Calculated properties

C [Fd-3m], O on C's site next to Sn on C's site, charge -2, C1 but nearly Cs symmetry by r2SCAN => bond length r(O–C) in the defect centre 1.259 Å, net μ<sub>spin</sub> 0 μ_B
clean c-TaN(100) with a distorted structure, O atom (bonded to C and Si, and to Ta of the surface) of intact adsorbed SiMe3(OMe), adsorbate coverage of 0.65 per nm² by r2SCAN+rVV10 (remark: the thin slab distorts; the surface is metastable, as it has a lower form; at best metastable, as a reacted form is lower) => d(O–C) 1.45 Å, d(O–Si) 1.71 Å, bond length between adsorbate O and surface Ta 2.32 Å, vertical distance above the highest heavy atom of the adsorbate-free surface 1.7 Å